First-principles data

formula	symmetry	system	theory	remark	result	experiment
pyrochlore Lu2V2O7	Fd-3m	at 6 GPa	PBEsol+DMFT	-	largest long-lived d-shell local moment in the paramagnetic state 0.982 μB; largest equal-time local magnetic moment of any d shell 1.523 μB	-
Al4Ga2P3Sb3	P3m1, trigonal	-	PET-MAD-S 1.6 (machine-learned potential)	without LO-TO splitting	ω_max(Γ) 435 cm-1	-
Sr4CaO5	I4/m	-	rigid-ion Morse (force field)	-	elastic stiffness constant C44 30.85 GPa; polycrystalline Poisson's ratio ν (Hill average) 0.268; longitudinal wave speed cL in a polycrystal 5.446 km/s; isotropic aggregate VS 3.064 km/s; ΘD (elastic) 400.2 K	-
Mn2GaGe	I4mm	-	r2SCAN	-	electronic density of states near the Fermi level (within about 0.2 eV) 0.507 states/eV per atom; average Fermi velocity 5.435 10⁵ m/s; spin polarization near the Fermi level -6.00 %; maximum local spin moment 3.561 μB	-
Cd2Pb2SSe3	Pm, monoclinic	-	PET-MAD-S 1.6 (machine-learned potential)	without LO-TO splitting	ω_max(Γ) 192 cm-1	-
AgAlSe2	R-3m, rhombohedral	-	mBJ	-	theoretical band-gap energy 1.89 eV	AgAlSe2 (chalcopyrite, I-42d): band gap 2.55 eV
Ac2Te6Tl3Y	C2/m, monoclinic	-	HSE06	-	theoretical lowest direct bandgap 2.137 eV	-
Ge3Si11	R3m, rhombohedral	-	optPBE-vdW	doubtful: it includes the strain energy of another functional's geometry	E_f 0.02 eV per atom	-
Na2NbO4Tl	I-42m, tetragonal	-	LDA	-	lowest optical phonon frequency at Γ (imaginary shown as negative) 48.19 cm-1	-
PtSiTi	F-43m, cubic	-	r2SCAN+rVV10	doubtful: it includes the strain energy of another functional's geometry	total energy with respect to the Pnma structure 31.56 meV atom⁻¹	-
CsRbLi2TiSe4	P2	-	r2SCAN	-	lowest optical phonon frequency at Γ (imaginary shown as negative) 23.21 cm-1	-
Mg2ScTaO6	R3	-	PBEsol	-	electron effective mass 1.72 m0	-
InGa3P4	P3m1	-3.6% biaxial strain in the (10-10) plane	r2SCAN+D3(BJ)	doubtful	static dielectric constant ε0 11.0	-
ordered Sr0.5Ca0.5Te	R-3m, rhombohedral	-	PBEsol	-	lowest optical phonon frequency at Γ (imaginary shown as negative) 87.50 cm-1; average lattice thermal conductivity at 300 K 6.207 W m⁻¹ K⁻¹; lattice thermal conductivity κ⊥ (normal to c) at 300 K 6.097 W m⁻¹ K⁻¹; lattice thermal conductivity in the c direction at 300 K 6.428 W m⁻¹ K⁻¹; average lattice thermal conductivity of the isotopically pure crystal at 300 K 6.396 W m⁻¹ K⁻¹	-
H3NbSe6Ta2	Cm, monoclinic	-	rev-vdW-DF2	-	E_f -0.79 eV per atom	-
GeInPt6	P4/mmm, tetragonal	-	LDA	-	electronic density of states near the Fermi level (within about 0.2 eV) 0.538 states/eV per atom	-
Nb2NiSi2	Immm, orthorhombic	-	HSE06	-	electronic density of states near the Fermi level (within about 0.2 eV) 0.190 states/eV per atom; modulus of rigidity (Hill average) 139.0 GPa; Young's modulus (Voigt–Reuss–Hill average) 344.4 GPa; polycrystalline Poisson's ratio ν (Hill average) 0.239; longitudinal wave speed cL in a polycrystal 7.541 km/s; isotropic aggregate VS 4.415 km/s	-
SSe2	P41212, tetragonal	-	HSE06	-	theoretical band-gap energy 1.28 eV	-
CSc6Sn2	P-3m1, trigonal	-	PBEsol	-	theoretical band-gap energy 0.00 eV	-
CsI6In2Rb	Cm, monoclinic	-	r2SCAN	-	ΘD (elastic) 60.23 K	-
ordered YIn1.5Al1.5	Pmmm, orthorhombic	-	HSE06	without LO-TO splitting	ω_max(Γ) 256 cm-1	-
AgBa2Sb	R3m, rhombohedral	-	TPSS	doubtful: it includes the strain energy of another functional's geometry	E_f -0.58 eV per atom	-
Al2Cu2S3Te	C2, monoclinic	biaxially strained by +2.25% in the (100) plane, cell otherwise fixed	PBEsol	doubtful	static dielectric constant ε0 10.2	-
FeMnSi8	Cmmm, orthorhombic	-	LDA	doubtful	maximum local spin moment 0.000 μB	-